Calculated properties

| Formula | Symmetry | Theory | Remark | Formation energy referenced to the Fm-3m phases of MgSe and HgSe [meV/atom] |
|---|---|---|---|---|
| ordered Mg0.75Hg0.25Se | Pm-3m, #221 | MS2 | doubtful: it includes the strain energy of another functional's geometry | 21.52 |